Computed values

We ran ωB97M-V//r2SCAN+rVV10 on the reaction Ga(OiPr)2* + F* → Ga vacancy + GaF(OiPr)2(g) at a top Ga atom (originally bonded to 5 F) on GaF3(01-12) at its fivefold site (2.01 nm² cell) (remark: not checked against measurements; a state may be metastable) and found that its desorption energy of the etching product is 4.96 eV.

When the reaction Zr(CH3)4* → Zr vacancy + Zr(CH3)4(g) at a top Zr atom (originally bonded to 6 F) on non-crystalline ZrF4 (1.39 nm² surface cell) is calculated with r2SCAN+rVV10 (remark: not checked against measurements; one site of one small amorphous model), the desorption energy of the etching product is 1.19 eV.

We ran rev-vdW-DF2//r2SCAN+rVV10 on the reaction Al(acnac)* + 2 F* → AlF2(acnac)(g) (acnac = 4-iminopent-2-en-2-olate) at the added Al atom (originally bonded to 5 F) on α-AlF3(01-12) plus one AlF3 unit (1.92 nm² surface cell) (remark: not checked against measurements; a state may be metastable) and found that its desorption energy of the etching product is 2.38 eV.

We ran ωB97M-V//r2SCAN+rVV10 on the reaction Hf(N2H4)2* + 4 F* → Hf vacancy + HfF4(N2H4)2(g) at a top Hf atom (originally bonded to 6 F; already out on the surface, 6.3 Å from its lattice site) on surface-fluorinated monoclinic HfO2(-111) (F coverage: 18.3 atoms/nm²) (for a reconstructed variant of the surface, lateral cell area 1.31 nm²) (remark: not checked against measurements; the surface has many rebuilt forms, and lower ones may exist; the surface is metastable, as it has a lower form) and found that its desorption energy of the etching product is 3.61 eV.

When the reaction Hf(C2H5)* + 3 F* → Hf vacancy + HfF3(C2H5)(g) at a top Hf atom (originally bonded to 6 F) on amorphous HfOF2 (1.39 nm² cell) is calculated with rev-vdW-DF2//r2SCAN+rVV10 (remark: not checked against measurements; a state may be metastable; one site of one small amorphous model), the desorption energy of the etching product is 2.17 eV.

We ran rev-vdW-DF2//r2SCAN+rVV10 on the reaction Zn(acnac)2* → Zn vacancy + Zn(acnac)2(g) (acnac = 4-iminopent-2-en-2-olate) at a top Zn atom (originally bonded to 5 F) on (110) ZnF2 (1.65 nm² surface cell) (remark: not checked against measurements; a state may be metastable) and found that its desorption energy of the etching product is 2.27 eV.

We ran r2SCAN+rVV10 on the reaction Sn(CH3CN)* + 4 F* → Sn vacancy + SnF4(CH3CN)(g) at a top Sn atom (originally bonded to 6 F) on (001) SnF4 (1.65 nm² surface cell) (remark: not checked against measurements) and found that its desorption energy of the etching product is 4.74 eV.

When the reaction AlCl3(NMe3)* + 3 H* (on O) → Al vacancy holding 3 H + AlCl3(NMe3)(g) at a top Al atom (originally bonded to 3 O) on pristine α-Al2O3(0001) (1.37 nm² surface cell) is calculated with HSE06-D3(BJ)//r2SCAN+rVV10 (remark: not checked against measurements; a state may be metastable), the desorption energy of the etching product is 2.62 eV.

When the reaction ZrI4* → ZrI4(g) at the added Zr atom (originally bonded to 6 F) on β-ZrF4(100) with one additional formula unit of ZrF4 (1.54 nm² surface cell) is calculated with HSE06-D3(BJ)//r2SCAN+rVV10 (remark: not checked against measurements), the desorption energy of the etching product is 1.27 eV.

When the reaction Fe(CO)2* + 2 Cl* → Fe vacancy + FeCl2(CO)2(g) at a top Fe atom (originally bonded to 5 Cl) on FeCl2(10-14) (1.50 nm² cell) is calculated with HSE06-D3(BJ)//r2SCAN+rVV10 (remark: not checked against measurements; includes a rearrangement of the surface; the vacancy's form may be peculiar to r2SCAN+rVV10), the desorption energy of the etching product is 1.69 eV.

When the reaction Sc(acnac)* + 2 F* → Sc vacancy + ScF2(acnac)(g) (acnac = 4-iminopent-2-en-2-olate) at a top Sc atom (originally bonded to 5 F) on ScF3(100) at its fivefold site (1.62 nm² cell) is calculated with HSE06-D3(BJ)//r2SCAN+rVV10 (remark: not checked against measurements; includes a rearrangement of the surface; the vacancy's form may be peculiar to r2SCAN+rVV10), the desorption energy of the etching product is 5.62 eV.

We ran rev-vdW-DF2//r2SCAN+rVV10 on the reaction Cd(Me2amd)2* → Cd vacancy + Cd(Me2amd)2(g) (Me2amd = N,N'-dimethylacetamidinate) at a top Cd atom (originally bonded to 7 F) on (111) CdF2 (1.50 nm² surface cell) (remark: not checked against measurements; a state may be metastable) and found that its desorption energy of the etching product is 3.43 eV.